{"formula": "alpha-cristobalite SiO₂ (101) surface carrying 4.9 × 10¹⁴ single silanols/cm²", "case": "band of the Hf-Cl stretch of Cl bonded to Hf (one mode per cell) at the reacting site after the step O-HfCl3* + H → O-HfCl2* + HCl (earlier: HfCl4 binds at O-H and loses Cl as HCl), cell area 1.6 nm²", "xc": "DFT (PBEsol)", "remark": "the product may have lower forms", "average length of the bonds undergoing the stretching vibration [angstrom]": 2.388}
{"formula": "Si(100)-(2×1), with one H on each dimer atom", "case": "etch step F2(g) → F (on the site's neighbour Si) + F (on the site's neighbour Si), with the surface's Si-Si and As-Si parted (the first reaction of F2 near the Si-Si back bond of (*Si)2(*SiH)SiH; doped with As; As in place of a subsurface Si, two bonds from the site), 1.18 nm² cell", "xc": "r2SCAN+rVV10", "remark": "a state is metallic, and so sensitive to the k-mesh; for very heavy doping, and the dopant's effect is uncertain by about 0.1 eV", "zero-point energy correction to the reaction energy relative to the separated reactants [eV]": 0.04}
{"formula": "the reaction Ni(CH2CHCH2)2(g) + AlI3(g) + 5/2 H2(g) → NiAl(s) + 2 CH3CHCH2(g) + 3 HI(g)", "xc": "RPBE//rev-vdW-DF2", "remark": "this method missed its lab check, putting depositions too far uphill", "electronic contribution to the reaction energy [eV]": -0.28, "thermodynamic driving force as ΔG of reaction at 200 °C, each gas at 1 bar [eV]": -0.74, "thermodynamic driving force as ΔG of reaction at 300 °C, each gas at 1 bar [eV]": -0.86, "thermodynamic driving force as ΔG of reaction at 400 °C, each gas at 1 bar [eV]": -0.98}
{"formula": "surface reaction CH₃OH* → CH₃O* + H* on the (211) face of rhodium at an initial methylcyclopentadienyl (MeCp) coverage of 1.7 nm⁻²", "case": "surface cell area 1.78 nm²", "xc": "r2SCAN+rVV10//rev-vdW-DF2", "remark": "the same calculation in rev-vdW-DF2 missed its lab check on clean surfaces' barriers; the layer has a lower arrangement that the search missed; the slab's lower magnetic state isn't used; the clean surface's cell may differ in width", "ΔE_a,app (covered − clean), with gas-phase reference states [eV]": 0.08}
{"formula": "palladium monosilicide", "sg": "Pnma", "case": "freestanding [010]-oriented nanowire, 0.99 nm in diameter,, Pd₉Si₉ per period, 18 atoms in total", "xc": "DFT (r2SCAN)", "remark": "not checked against measurements", "energy per atom relative to the bulk crystal at 0 K [eV/atom]": 0.622, "excess energy per unit nominal surface area at 0 K [J/m2]": 1.67}
{"formula": "β-Si₃N₄(0001) with 6.0 NH₂/nm² and 6.0 NH/nm²", "case": "band of the bend of CH bonded to two C and Ru (the 4th highest in wavenumber of 4 such; 5 modes per cell) at the reacting site after the step N-H* + RuCp2 → N-Ru(C5H5)* + CpH, cell area 1.5 nm²", "xc": "HSE06-D3(BJ)", "remark": "not checked against measurements; the product may have lower forms", "IR band intensity per simulation cell (electric field along the surface normal) [km/mol]": 46}
{"formula": "a-InGaZnO (In:Ga:Zn = 2:3:1)", "case": "O atom (bonded to 3 Ga; 2.56 Å from the defect) at an O vacancy (charge 0; the missing O was bonded to 1 In and 2 Ga; nearest metals Ga at 1.6 Å, In at 1.7 Å, Ga at 2.8 Å, Ga at 3.2 Å and Ga at 3.6 Å)", "xc": "HSE06 on r2SCAN geometries", "remark": "such values missed their lab check; a learned potential made the glass; includes a lasting rearrangement of the glass", "¹⁷O C_Q [MHz]": 3.64}
{"formula": "amorphous In-Zn oxide (In:Zn = 5:1)", "case": "O atom (bonded to 4 In; 2.61 Å from the defect) at an O vacancy (charge +2; the missing O was bonded to 3 In; nearest metals In at 2.3 Å, In at 2.5 Å, In at 2.8 Å, In at 3.2 Å and In at 3.2 Å)", "xc": "LAK on r2SCAN geometries", "remark": "such values missed their lab check; a learned potential made the glass; the sign means little, as η is near 1", "¹⁷O C_Q [MHz]": -3.20}
{"formula": "diamond(001)-2×1, clean", "case": "neutral Si atom on C's site, 1.01 nm² surface cell", "xc": "ωB97M-V//r2SCAN+rVV10", "remark": "r2SCAN+rVV10 missed its lab check; a structure isn't fully relaxed; its electronic state is in doubt", "energy of the atom in the fourth layer under a dimer row relative to the ninth layer [eV]": 1.48}
{"formula": "anatase TiO2 (I41/amd) with H on 1.56% of the O sites (9.1×10²⁰ cm⁻³)", "case": "periodic array of neutral dopants, at the undoped r2SCAN lattice, no spin-orbit coupling", "xc": "LAK on r2SCAN geometries", "remark": "the same calculation in HSE06 missed its lab check", "Fermi level position with respect to the valence band edge (E_F − E_v) [eV]": 3.121, "optical effective mass of electrons m*_opt [m_e]": 0.973, "plasma energy E_p without background dielectric screening [eV]": 1.14}
{"formula": "F⁻ attack on a SiF₃-OSiH₃ cluster representing SiO₂ with Si–O bond rupture in aqueous medium", "case": "1 M etchant, 6 more waters treated explicitly, associative channel", "xc": "ωB97M-V/SMD//B3LYP-D4", "remark": "this method missed its lab check", "electronic energy change from the separated reactants to the first intermediate (adduct) [kJ/mol]": -96.1, "relative electronic energy of TS2 (Si–O bond forming, separated reactants = 0) [kJ/mol]": -80.0, "E_el(INT2, adduct) − E_el(separated reactants) [kJ/mol]": -114.4, "third-step (H transfer) transition-state electronic energy relative to the reactants at infinite separation [kJ/mol]": -85.1, "electronic energy ΔE of the third reaction intermediate (adduct) measured from the separated reactants [kJ/mol]": -90.4, "electronic energy of the fourth transition state (hydrogen transfer) relative to the isolated reactants [kJ/mol]": -82.6}
{"formula": "single Cs atom adsorbed on a suspended 2H-WSe₂ monolayer", "xc": "dielectric-dependent range-separated hybrid r2SCAN", "remark": "a shallow level, mostly set by the cell's size; depends on the cell's size; such values missed their lab check", "(+/0) charge transition level above the VBM [eV]": 1.89, "donor ionization energy (+/0) [eV]": 0.69, "defect level ε(+1/0) with respect to the vacuum level [eV]": -3.88}